When the reaction Zn* + 2 F* + SiI4(g) → Zn vacancy + ZnFI(g) + SiFI3(g) at a top Zn atom (originally bonded to 4 F and 1 O) on fluorinated wurtzite ZnO(10-10), with 11.9 F per nm² (1.34 nm² cell) is calculated with r²SCAN+rVV10 (remark: this method missed its lab check on which materials etch; the surface is metastable, as it has a lower form), the overall reaction energy per atom removed is 1.25 eV.

When titanium replacing hafnium next to an oxygen vacancy defect in monoclinic HfO₂ (space group P2₁/c) (charge +1, spin 1/2, on the O site with 3 Hf at a mean 2.08 Å, about C1 symmetry, nucleus: Hf with 7 O at 2.06 to 2.27 Å, 3.32 Å from the atom with the most spin) is calculated with PBEsol on HSE06 geometries (remark: hardly checked against measurements for such a metal; the isotropic part lacks core polarization), the isotropic ¹⁷⁷Hf hyperfine coupling a is 16.3 MHz and the axial ¹⁷⁷Hf hyperfine coupling b (A∥ = a + 2b) is 0.46 MHz.

When Ni/Si-terminated NiSi(111) with B in a subsurface interstitial position (axes b < a < c, 1.3 B atoms/nm², most stable site 2.15 to 4.3 Å deep) is calculated with rev-vdW-DF2, the largest displacement of a host atom is 0.32 Å and the strain energy of the host lattice is 0.60 eV.

We ran HSE on a Si dangling bond (backed by three N) with Sb in place of the Si near the interface of SiO2 on Si3N4 (6.8 Å into the amorphous Si3N4 from interface 1) (remark: one site in one model) and found that its net spin moment (charge state +1) is 1 μB, its length of the Sb atom's shortest bond, to N (charge state +1) is 2.001 Å, its intrinsic atomic orbital (IAO) charge of the Sb atom (charge state +1) is 1.47 e and its largest Hirshfeld spin of one atom, on Sb (charge state +1) is 0.31 μB.

We ran LAK + Boltzmann transport with a constant relaxation time on orthorhombic Li₇Ge₂ (space group Cmmm) (crystal structure from r2SCAN, cell edges c, a, b in order of increasing length) (remark: the same calculation in r2SCAN missed its lab check on Hall coefficients for a constant mean free path; so anisotropic that a polycrystal's value can lie far from the mean) and found that its ordinary weak-field Hall coefficient at 295 K (negative if electron-like) (field along a) is -7.51 ×10⁻¹⁰ m³/C, its ordinary weak-field Hall coefficient at 295 K (negative if electron-like) (field along b) is 0.936 ×10⁻¹⁰ m³/C, its ordinary weak-field Hall coefficient at 295 K (negative if electron-like) (field along c) is 1.31 ×10⁻¹⁰ m³/C and its ordinary weak-field Hall coefficient at 295 K (negative if electron-like) (averaged over directions) is -1.75 ×10⁻¹⁰ m³/C.

When an In atom (bonded to 6 O; 3.02 Å from the defect) at interstitial H (charge -1; as a hydroxyl; nearest metals Zn at 2.3 Å, In at 2.6 Å, Zn at 2.9 Å, In at 2.9 Å and Ga at 2.9 Å) in amorphous InGaZnO4 of low density (5.53 g/cm³) is calculated with LAK on r²SCAN geometries (remark: such values missed their lab check, which had only other elements; a learned potential made the glass; metals trap two of the electrons, and in HSE06 such forms are almost never as stable as charge +1), the quadrupole coupling C_Q of ¹¹⁵In is -250 MHz.

When Ti-doped polar orthorhombic HfO₂ (Pca2₁) with Ti on 6.25% of cation sites (film orientation (111), biaxial strain -3%, one Hf₃₀Ti₂O₆₄ SQS, switching path: uniform, via tetragonal) is calculated with r²SCAN+rVV10, the mean travel of the anions relative to the cations is 0.607 Å and the effective charge of an anion over its travel is -1.97 e.

We ran DD-PBE0 + transition-state theory with r²SCAN prefactors on interstitial H in non-crystalline Ga-Zn oxide of metal ratio Ga:Zn = 5:1 (site average) (remark: a learned potential made the glass; not checked against measurements) and found that its log10 of the lowest-barrier hop's rate per second (charge +1, the proton moves to another O, at 100 °C) is 4.3, its log10 of the lowest-barrier hop's rate per second (charge +1, the proton moves to another O, at 250 °C) is 6.8 and its log10 of the lowest-barrier hop's rate per second (charge +1, the proton moves to another O, at 400 °C) is 8.2.

We ran scalar-relativistic Hartree-Fock on the Ni–Ni pair (neutral atoms, isolated) (lowest electronic state found, head-on collision, vs. center-of-mass energy) (remark: not checked against measurements) and found that its distance of closest approach (at 3 eV) is 1.945 Å, its distance of closest approach (at 10 eV) is 1.543 Å, its distance of closest approach (at 30 eV) is 1.231 Å, its distance of closest approach (at 100 eV) is 0.957 Å, its distance of closest approach (at 300 eV) is 0.733 Å and its distance of closest approach (at 1000 eV) is 0.526 Å.

When initially bare rutile TiO2(110), after adsorbing 7.8 HCl per nm² (1.15 nm² cell) is calculated with r²SCAN+rVV10 (remark: a rebuilt layer, which a real surface needn't reach; sensitive to the slab's thickness), the shift of the vacuum level from the unmodified surface (against the potential deep in the slab) is 1.32 eV.

When the etch step *Co + *I → CoI(g) (the Co is an adatom, and takes I from the terrace) on Co(0001) with a terrace I coverage of 1.2 nm⁻² (lateral cell area of 0.84 nm²) is calculated with r²SCAN+rVV10 (remark: not checked against measurements; the open-shell product is less sure), the reaction energy (to the separated products) is 4.16 eV and the desorption energy of the gaseous product is 4.13 eV.

We ran PBE0-D3(BJ) on the gas-phase reaction Rh(acac)(cod) + H2 → RhH(cod) + Hacac (acac: acetylacetonato, cod: 1,5-cyclooctadiene) (remark: not checked against measurements) and found that its reaction enthalpy at 298 K is 165.3 kJ/mol and its reaction entropy at 298 K and 1 bar is 91 J/(mol K).